{"formula": "amorphous Al2O3 with 7.2 OH per 100 Å² of surface", "case": "reaction AlMe3 → AlMe2* + Me* (AlMe3 = trimethylaluminium) at a full inhibitor layer of bis(dimethylamino)dimethylsilane (bound by SiMe2(NMe2)2 + H* → SiC4H12N* + C2H7N; 1.8 per nm²), less one molecule per cell,, 1.11 nm² slab cell, gas phase at 10 Pa", "xc": "transition-state theory on rev-vdW-DF2//r²SCAN+rVV10", "remark": "not checked against measurements; one patch of a glass that a learned potential made; the product can fall back, so it assumes a further step that takes 1 s; the slab has a lower form; with estimated vibrations", "log10(net TOF / s⁻¹) at 150 °C, without competing reactions": 0.6, "log10(net TOF / s⁻¹) at 250 °C, without competing reactions": -0.1, "log10(net TOF / s⁻¹) at 350 °C, without competing reactions": -2.5}
{"formula": "bare tungsten(110)", "case": "reaction Hf(OtBu)4 → C16H35HfO4* + H* (by C-H scission; Hf(OtBu)4 = tetrakis(tert-butoxo)hafnium) at a full inhibitor layer of acetic acid (bound by AcOH → C2H3O2* + ½ H2; 7.4 per nm²), less one molecule per cell,, 1.48 nm² slab cell, gas phase at 10 Pa", "xc": "transition-state theory on optB88-vdW//r²SCAN+rVV10", "remark": "not checked against measurements; a higher saddle may lie on the way; assumes that the H is carried off; with estimated vibrations", "log10(net TOF / s⁻¹) at 150 °C, without competing reactions": -35.1, "log10(net TOF / s⁻¹) at 250 °C, without competing reactions": -29.9, "log10(net TOF / s⁻¹) at 350 °C, without competing reactions": -26.1}
{"formula": "a-Si3N4 surface bearing 4.3 NH2 groups and 4.3 NH groups per nm²", "case": "reaction N-H* + HfCpCl3 → N-Hf(C5H5)Cl2* + HCl (HfCpCl3 = trichloro(cyclopentadienyl)hafnium) at a full inhibitor layer of acetic acid (bound by AcOH + NH2* → C2H3O2* + NH3; 4.3 per nm²), less one molecule per cell,, 1.16 nm² slab cell, gas phase at 10 Pa", "xc": "transition-state theory on HSE06-D3(BJ)//r²SCAN+rVV10", "remark": "not checked against measurements; its edge-sharing tetrahedra may be unusually reactive; one patch of a glass that a learned potential made; the slab has a lower form; with estimated vibrations", "log10(net TOF / s⁻¹) at 150 °C, without competing reactions": -9.3, "log10(net TOF / s⁻¹) at 250 °C, without competing reactions": -5.8, "log10(net TOF / s⁻¹) at 350 °C, without competing reactions": -5.3}
{"formula": "amorphous HfO2 with 6.7 OH per 100 Å² of surface", "case": "reaction Hthd → thd* + H* (by O-H scission; Hthd = 2,2,6,6-tetramethyl-3,5-heptanedione (enol)), 2.39 nm² slab cell, gas phase at 10 Pa", "xc": "transition-state theory on rev-vdW-DF2//r²SCAN+rVV10", "remark": "this method missed its lab check on sticking probabilities; a lower path may exist; an unconfirmed saddle; one patch of a glass that a learned potential made; other bonds change too; the product can fall back, so it assumes a further step that takes 1 s; with estimated vibrations", "log10(net TOF / s⁻¹) at 150 °C, without competing reactions": 0.6, "log10(net TOF / s⁻¹) at 250 °C, without competing reactions": -1.8, "log10(net TOF / s⁻¹) at 350 °C, without competing reactions": -3.9, "log10(net TOF / s⁻¹) at 450 °C, without competing reactions": -5.4}
{"formula": "amorphous SiO2 with 4.1 OH per 100 Å² of surface", "case": "reaction [C5H9O2]* + HfCp(NMe2)3 → NMe2* + [C5H9O2]Hf(C5H5)(NMe2)2 (HfCp(NMe2)3 = (cyclopentadienyl)tris(dimethylamido)hafnium) at a full inhibitor layer of pivalic acid (bound by tBuCOOH + OH* → C5H9O2* + H2O; 2.8 per nm²), less one molecule per cell,, 1.45 nm² slab cell, gas phase at 10 Pa", "xc": "transition-state theory on ωB97M-V//r²SCAN+rVV10", "remark": "not checked against measurements; from a constrained structure, not a true saddle; one patch of a glass that a learned potential made; the slab has a lower form; with estimated vibrations", "log10(net TOF / s⁻¹) at 150 °C, without competing reactions": -10.6, "log10(net TOF / s⁻¹) at 250 °C, without competing reactions": -9.5, "log10(net TOF / s⁻¹) at 350 °C, without competing reactions": -8.7}
{"formula": "bare ruthenium(0001)", "case": "reaction Ti(NMe2)4 → Ti(NMe2)3* + NMe2* (Ti(NMe2)4 = tetrakis(dimethylamido)titanium) at a full inhibitor layer of acetylacetone (enol) (bound by Hacac → C5H7O2* + ½ H2; 2.5 per nm²), less one molecule per cell,, 1.57 nm² slab cell, gas phase at 10 Pa", "xc": "transition-state theory on r²SCAN+rVV10", "remark": "not checked against measurements; a product has no bond to the surface, and might desorb; from a constrained structure, not a true saddle; the inhibitors move aside, over an unknown barrier; the product can fall back, so it assumes a further step that takes 1 s; with estimated vibrations", "log10(net TOF / s⁻¹) at 150 °C, without competing reactions": -24.0, "log10(net TOF / s⁻¹) at 250 °C, without competing reactions": -23.3, "log10(net TOF / s⁻¹) at 350 °C, without competing reactions": -22.8}
{"formula": "bare TiN(100) surface", "case": "reaction Hf(MeCp)2Me(OMe) → Hf(MeCp)2Me* + OMe* (Hf(MeCp)2Me(OMe) = methoxo(methyl)bis(methylcyclopentadienyl)hafnium), 1.16 nm² slab cell, gas phase at 10 Pa", "xc": "transition-state theory on optB88-vdW//r²SCAN+rVV10", "remark": "r2SCAN+rVV10 missed its lab check on sticking probabilities; the product can fall back, so it assumes a further step that takes 1 s; with estimated vibrations", "log10(net TOF / s⁻¹) at 150 °C, without competing reactions": -3.9, "log10(net TOF / s⁻¹) at 250 °C, without competing reactions": -6.4, "log10(net TOF / s⁻¹) at 350 °C, without competing reactions": -8.1, "log10(net TOF / s⁻¹) at 450 °C, without competing reactions": -9.3}
{"formula": "amorphous TiO2 with 4.1 OH per 100 Å² of surface", "case": "reaction aniline → aniline* (which only swaps a proton with the surface), 1.46 nm² slab cell, gas phase at 10 Pa", "xc": "transition-state theory on HSE06-D3(BJ)//r²SCAN+rVV10", "remark": "r2SCAN+rVV10 missed its lab check on sticking probabilities; one patch of a glass that a learned potential made; other bonds change too; the product can fall back, so it assumes a further step that takes 1 s; the saddle may be that of another motion; the step only swaps a proton, and leaves the molecule whole; with estimated vibrations", "log10(net TOF / s⁻¹) at 150 °C, without competing reactions": -2.5, "log10(net TOF / s⁻¹) at 250 °C, without competing reactions": -2.4, "log10(net TOF / s⁻¹) at 350 °C, without competing reactions": -4.2, "log10(net TOF / s⁻¹) at 450 °C, without competing reactions": -5.5}
{"formula": "bare copper(111)", "case": "reaction HfCp2Cl2 → Hf(C5H5)2Cl* + Cl* (HfCp2Cl2 = dichlorobis(cyclopentadienyl)hafnium) at a full inhibitor layer of butanethiol (bound by BuSH → C4H9S* + ½ H2; 6.1 per nm²), less one molecule per cell,, 1.48 nm² slab cell, gas phase at 10 Pa", "xc": "transition-state theory on optB88-vdW//r²SCAN+rVV10", "remark": "not checked against measurements; a product has no bond to the surface, and might desorb; a surface atom is drawn up, over an unknown barrier; an unconfirmed saddle; its electronic state is in doubt; the inhibitors move aside, over an unknown barrier; the product can fall back, so it assumes a further step that takes 1 s; with estimated vibrations", "log10(net TOF / s⁻¹) at 150 °C, without competing reactions": -22.6, "log10(net TOF / s⁻¹) at 250 °C, without competing reactions": -20.9, "log10(net TOF / s⁻¹) at 350 °C, without competing reactions": -19.6}
{"formula": "bare molybdenum(110)", "case": "reaction MoO2Br2 → MoO2Br* + Br* at a full inhibitor layer of acetic acid (bound by AcOH → C2H3O* + O* + ½ H2; 3.9 per nm²), less one molecule per cell,, 1.54 nm² slab cell, gas phase at 10 Pa", "xc": "transition-state theory on optB88-vdW//r²SCAN+rVV10", "remark": "not checked against measurements; an unconfirmed saddle; the product can fall back, so it assumes a further step that takes 1 s; with estimated vibrations", "log10(net TOF / s⁻¹) at 250 °C, without competing reactions": 1.6, "log10(net TOF / s⁻¹) at 400 °C, without competing reactions": 1.3, "log10(net TOF / s⁻¹) at 550 °C, without competing reactions": 1.0}
{"formula": "amorphous Ta2O5 with 4.7 OH per nm²", "case": "reaction O-H* + MoCl5 → O-MoCl4* + HCl at a full inhibitor layer of butylphosphonic acid (bound by BuPO3H2 + OH* → PC4H10O3* + H2O; 4.7 per nm²), less one molecule per cell,, 1.27 nm² cell, gas at 10 Pa", "xc": "transition-state theory on HSE06-D3(BJ)//r²SCAN+rVV10", "remark": "not checked against measurements; from a constrained structure, not a true saddle; one patch of a glass that a learned potential made; other bonds change too; the reference layer relaxed to a lower form; the separated products may be too high; the slab has a lower form; with estimated vibrations", "log10(net TOF / s⁻¹) at 250 °C, without competing reactions": -12.8, "log10(net TOF / s⁻¹) at 400 °C, without competing reactions": -10.0, "log10(net TOF / s⁻¹) at 550 °C, without competing reactions": -8.2}